{"compound": "Y2Rh3Sn5", "space_group": "Cmc2_1, no. 36", "system": "r2SCAN structure, axes a < c < b", "method": "r2SCAN+SOC", "ballistic-limit conductance per cross-sectional area, current crossing the (111) plane [×10¹⁵ S/m²]": 0.464}
{"compound": "GaAs", "space_group": "F-43m, no. 216", "system": "silicon on a gallium site at an antiphase domain boundary lying on (110), after sliding sideways from the ideal structure, charge +1, relative to its site in the bulk", "method": "HSE06 on r2SCAN geometries (VASP)", "remark": "not checked against measurements; the reference site may not be converged", "site energy ΔE with a coordination shell of 1 Ga and 3 As, 0.9 Å from the central plane of the planar defect [eV]": -0.215, "segregation energy at a site with 4 arsenic neighbours, 3.0 Å from the fault centre [eV]": 0.074}
{"compound": "a-InGaZnO4 (cooling rate 3 K/ps)", "system": "Ga atom (bonded to 4 O at 1.82 to 1.89 Å), defect-free, quenched sample 7", "method": "LAK on r2SCAN geometries", "remark": "such values missed their lab check; a learned potential made the glass", "C_Q(⁷¹Ga) [MHz]": 16.0}
{"compound": "gaseous Al(NEtMe)2⁻", "system": "singlet, anion of: bis(ethylmethylamido)aluminium", "method": "ωB97X-D3(BJ)", "Hirshfeld charge of the aluminum atom [e]": -0.11, "Hirshfeld charge on each ethylmethylamido ligand [e]": -0.44}
{"compound": "the reaction MoOCl4* → MoCl4* + O* on Mo(110) precovered with 5.3 Cl per nm²", "system": "1.12 nm² cell", "method": "r2SCAN+rVV10//rev-vdW-DF2", "remark": "the same calculation in rev-vdW-DF2 missed its lab check on clean surfaces' barriers; the layer rearranges into a higher form than its reference, and a lower one may exist; it may split as it lands; the saddle has no imaginary mode on a rigid slab; the barrier may be too low, as DFT didn't follow the whole path", "transition-state energy relative to the adsorbed reactant [eV]": 0.41, "E_a,rev (from separately adsorbed products) [eV]": 1.46}
{"compound": "2H-WS2 (space group P63/mmc) with P replacing 2.08% of the S atoms (7.7×10²⁰ cm⁻³)", "system": "bulk layered crystal, periodic array of neutral dopants, at the undoped r2SCAN+rVV10 lattice, no spin-orbit coupling", "method": "r2SCAN on r2SCAN+rVV10 geometries", "remark": "not checked against measurements", "theoretical E_C − E_V of the undoped host [eV]": 1.149}
{"compound": "fluorinated α-Al2O3(0001), with 5.1 terminal F and 5.1 bridging F per nm²", "system": "etch step *AlF2 + HF(g) → *AlF2-F + H (on 1 O) (HF splitting its H-F bond), 1.37 nm² cell", "method": "r2SCAN+rVV10", "remark": "not checked against measurements; a higher saddle may lie on the way", "ΔE‡ relative to the adsorbed reactants [eV]": 0.70, "ΔE‡ measured from the separated reactants [eV]": -0.22}
{"compound": "CoSi2(111) without adsorbates, its outer trilayer consisting of one Co plane between two Si planes", "system": "surface Co atom (bonded to 7 Si, and to C of the adsorbate; 0.5 Å below the adsorbate-free surface's top heavy atom) beside reacted hexafluorobutadiene (split into C4F5 (on Co and Si) and F (on Si)), coverage 0.91 per nm²", "method": "r2SCAN+rVV10", "remark": "other products may be lower", "shortest Co–Si bond [Å]": 2.28, "distance from Co to its farthest bonded Si neighbor [Å]": 2.40, "Co–C bond length to the adsorbate [Å]": 2.00}
{"compound": "ZrO2 in the tetragonal P42/nmc structure with Be replacing 3.12% of the cations, charge-balanced by vacancies on 1.56% of the O sites", "system": "stress-free, one quasi-random Zr31BeO63 cell", "method": "LDA", "remark": "not checked against measurements", "shortest axis of the pseudocubic unit cell [Å]": 5.029, "intermediate pseudocubic lattice parameter [Å]": 5.029, "longest pseudocubic axis [Å]": 5.092}
{"compound": "gaseous ZrCl2", "system": "name: zirconium dichloride", "method": "binary-encounter-Bethe (BEB) theory on Hartree-Fock orbitals with an ωB97M-V threshold", "remark": "not checked against measurements; its ionization threshold is unsure; Hartree-Fock's electronic state may differ from DFT's", "σ_ion (total, electron impact, 50 eV) [Å²]": 10.8, "σ_ion (total, electron impact, 70 eV) [Å²]": 11.1, "σ_ion (total, electron impact, 100 eV) [Å²]": 10.5, "σ_ion (total, electron impact, 200 eV) [Å²]": 8.10, "σ_ion (total, electron impact, 500 eV) [Å²]": 4.64, "σ_ion (total, electron impact, 1000 eV) [Å²]": 2.78}
{"compound": "oxygen vacancy in amorphous Ga–Zn–O (Ga:Zn = 5:1)", "system": "174-atom sample no. 3, Fermi level at the conduction band minimum, against ½O2", "method": "HISS", "remark": "a learned potential made the glass; not checked against measurements; corrected for the glass's own relaxation", "E_f at the most stable site (q = +2) [eV]": 4.05}
{"compound": "gaseous HOBr⁻", "system": "doublet, in loosely held pieces, anion of: hypobromous acid", "method": "ωB97X-D3(BJ)", "ZPE [eV]": 0.276}
{"compound": "gaseous CrBr3", "system": "name: chromium tribromide", "method": "ωB97M-V//ωB97X-D3(BJ)", "remark": "not checked against measurements", "vertical first electron affinity [eV]": 3.41, "adiabatic electron affinity (AEA) [eV]": 4.05, "vertical detachment energy (VDE) of the anion [eV]": 4.57}
{"compound": "surface reaction SiClF2(a) → SiF2(a) + Cl(a) on the Si termination of hexagonal MoSi2(10-11)", "method": "harmonic transition-state theory on RPBE//rev-vdW-DF2", "remark": "the saddle has no imaginary mode on a rigid slab", "log10 k_f(200 °C) in s⁻¹": 10.6, "log10 k_f(300 °C) in s⁻¹": 10.9, "log10 k_f(400 °C) in s⁻¹": 11.1, "log10 of the reverse rate coefficient in s⁻¹ per surface site at 300 °C, for unit coverages of the reacting species": 7.4}
{"compound": "WN", "space_group": "Pm-3m", "system": "Ru on W's site", "method": "PBEsol on r2SCAN geometries", "remark": "not checked against measurements", "solution energy of Ru relative to bulk Ru and bulk W [eV]": 1.45}
{"compound": "amorphous Si3N4, surface groups: 4.3 NH2/nm² + 4.3 NH/nm²", "system": "reaction C4H11N* → C4H8 + H2N* + H* at a full inhibitor layer of butylamine (bound by BuNH2 → C4H11N*; 1.7 per nm²), 1.16 nm² cell", "method": "transition-state theory on r2SCAN+rVV10", "remark": "this method missed its lab check on layers' densities and losses; its edge-sharing tetrahedra may be unusually reactive; one patch of a glass that a learned potential made; other bonds change too; the initial surface has a lower form; the slab has a lower form", "Arrhenius E_a of the forward reaction at 250 °C [eV]": 1.14, "log10(A/s⁻¹) for the forward reaction at 250 °C": 12.8, "log10 of the first-order rate constant of the forward reaction in s⁻¹ at 250 °C": 1.8}
{"compound": "gaseous SiMe2(OiPr)", "system": "name: isopropoxodimethylsilicon", "method": "binary-encounter-Bethe (BEB) theory on Hartree-Fock orbitals with an ωB97M-V threshold", "remark": "not checked against measurements", "peak value of the total electron ionisation cross-section Q_ion [Å²]": 18.3, "electron energy at the ionization cross section maximum [eV]": 75}
{"compound": "an isolated pair of neutral Ag and La atoms", "system": "lowest electronic state found, relative to the separate atoms", "method": "scalar-relativistic CCSD(T)", "remark": "not checked against measurements", "V(r = 1.2 Å) [eV]": 109.9, "V(r = 1.3 Å) [eV]": 70.97, "V(r = 1.4 Å) [eV]": 46.30, "V(r = 2 Å) [eV]": 3.189, "V(r = 2.2 Å) [eV]": 0.460, "V(r = 2.4 Å) [eV]": -0.905}
{"compound": "clean (100)-oriented TiN surface", "system": "reaction [C6H13S]* + MoO2Cl2 → Cl* + [C6H13S]MoO2Cl at a full inhibitor layer of hexanethiol (bound by HexSH → C6H13S* + ½ H2; 5.6 per nm²), less one molecule per cell,, 1.78 nm² cell, gas at 10 Pa", "method": "transition-state theory on r2SCAN+rVV10", "remark": "not checked against measurements; a lower path may exist; from a constrained structure, not a true saddle; its electronic state is in doubt; the top may be a constrained point on the way into the layer; with estimated vibrations", "common logarithm of the net per-site reaction rate in s⁻¹ at 250 °C, competition from other reactions ignored": -15.8, "common logarithm of the net per-site reaction rate in s⁻¹ at 400 °C, competition from other reactions ignored": -9.0, "common logarithm of the net per-site reaction rate in s⁻¹ at 550 °C, competition from other reactions ignored": -4.7}
{"compound": "SiO2 on the polar faces of 4H-SiC (model 4)", "system": "C atom (bonded to 1 N at 1.56 Å and 3 Si at 1.93 to 1.95 Å; bonded to the added N; 1.3 Å into the 4H-SiC from the interface at the Si face (0001) of 4H-SiC) at a C dangling bond (backed by three C, a C on a Si site of the top layer) with N in place of the C (charge 0; 0.9 Å into the 4H-SiC from the interface at the Si face (0001) of 4H-SiC) in a stack", "method": "PBEsol ΔSCF on HSE06 geometries", "remark": "atoms' shifts narrowly missed their lab check; one small model of the interface", "change in the same atom's C 1s binding energy on introducing the defect [eV]": 0.63, "initial-state component of the C 1s CLS vs. the same atom in the defect-free cell [eV]": 0.71, "final-state (screening) contribution to the C 1s binding energy shift relative to the same atom in the defect-free structure [eV]": -0.08}
{"compound": "bare NiAl(110)", "system": "bis(cyclopentadienyl)ruthenium adsorbed, 0.92 nm² cell, gas at 10 Pa", "method": "transition-state theory on optB88-vdW//r2SCAN+rVV10", "remark": "not checked against measurements", "lg θ_eq for molecular adsorption at 250 °C, with no reactions considered": -5.9}
{"compound": "gaseous HfCpCl", "system": "name: chloro(cyclopentadienyl)hafnium", "method": "ωB97M-V//ωB97X-D3(BJ)", "remark": "a ground state's spin is unsure; spin-contaminated", "Hf 5d weight in the hole orbital created by vertical ionization [%]": 49, "Hf 6s weight in the hole orbital created by vertical ionization [%]": 45, "weight of the vertical-ionisation hole orbital outside the span of the occupied free-atom shells [%]": 4, "RMS radius of the orbital vacated by vertical ionization [Å]": 1.8}
{"compound": "Al", "space_group": "Fm-3m", "system": "In on Al's site", "method": "LAK + defect scattering theory", "residual resistivity per atomic percent in the dilute limit [μΩ cm per at.%]": 0.267}
{"compound": "rock-salt MgO", "system": "Zr_Mg", "method": "r2SCAN", "zirconium Bader net charge at a total defect charge of +2 [e]": 2.60, "zirconium Bader net charge at a total defect charge of +1 [e]": 2.06, "zirconium Bader net charge at a total defect charge of 0 [e]": 1.49}
{"compound": "bare Ge(100) slab with p(2×2) dimer buckling", "system": "C atom (bonded to 2 C and N) of intact adsorbed aniline, coverage 0.78 per nm²", "method": "HSE06 ΔSCF on r2SCAN+rVV10 geometries", "remark": "not checked against measurements; less sure, as electrons probably drifted into a level that the hole pulls down", "C 1s core-level shift (CLS) referenced to C bonded to N and 2 C atoms in gas-phase PhNH2 [eV]": -0.18}
{"compound": "fluorinated wurtzite ZnO(10-10) with 11.9 F/nm²", "system": "ligand transfer F* + AlCl(CH3)2 → Cl* + AlF(CH3)2, which hands Cl to a top Zn atom (originally bonded to 4 F and 1 O), 1.34 nm² cell", "method": "r2SCAN+rVV10", "remark": "the surface is metastable, as it has a lower form", "Bader charge of the reacting Zn atom at the transition state [e]": 1.41, "Bader charge of the reacting F atom at the transition state [e]": -0.89, "Bader charge of the reacting Al atom at the transition state [e]": 2.41, "Bader charge of the reacting Cl atom at the transition state [e]": -0.63}
{"compound": "SiH2Cl adsorbed on Si-terminated TaSi2(10-12)", "method": "rev-vdW-DF2", "q_ads (Bader) [e]": -0.60, "adsorption-induced work function change at a coverage of one adsorbate per 1.53 nm² [eV]": 0.10, "highest adsorbate normal-mode frequency (harmonic approximation) [cm-1]": 1543}
{"compound": "bare C54-TiSi2(001)", "system": "reaction HfCp2Cl2 → Hf(C5H5)Cl2* + C5H5* (with further changes of bonds; HfCp2Cl2 = dichlorobis(cyclopentadienyl)hafnium), 1.57 nm² cell", "method": "r2SCAN+rVV10", "remark": "not checked against measurements; other bonds change too; the slab has a lower form", "E(adsorbed products) − E(separated reactants) [eV]": -3.03}
{"compound": "a single Mo adatom on Ru(0001) with Pb in a quarter of its top layer", "method": "RPBE", "remark": "not checked against measurements; the adatom is metastable, as it's lower once it enters or rearranges the surface; the added element's arrangement is assumed", "surface migration energy by the hopping mechanism, easiest direction [eV]": 1.764, "E_a (exchange mechanism, adatom with surface atom) [eV]": 1.509}
{"compound": "BPSG with an atomic ratio B:P:Si = 3:2:14 (modeled as Si28B6P4O75)", "system": "reaction B-O + NH3 → B-NH2 + H-O of one molecule with one B-O bond, at one 1.36 Å bond picked as typical, with the attacked B bonded to 3 O, and the leaving O to 1 B and 1 Si at an angle of 127° to the bond", "method": "r2SCAN+rVV10", "remark": "not checked against measurements; the glass is a bond-switching model", "ΔE(free molecule + empty glass → pre-reaction complex) [eV]": -0.80}
{"compound": "gas-phase Cl-loss channel CH2ClBr⁻ → CH2Br⁻ + Cl (parent anion made up of loosely bound fragments)", "method": "ωB97M-V//ωB97X-D3(BJ)", "remark": "not checked against measurements", "dissociation energy at 0 K [eV]": 3.40}
{"compound": "gas-phase dissociative ionization e⁻ + Me2NNH2 → (CH3)2NNH + H⁺ + 2 e⁻", "system": "parent molecule: 1,1-dimethylhydrazine", "method": "PBE0-D3(BJ)//ωB97X-D3(BJ)", "thermodynamic threshold (T = 0 K) [eV]": 16.85}